Simulation summary

Calculations on K2ZnSbS4H (P-1) with r2SCAN yield a compression modulus of 22 GPa.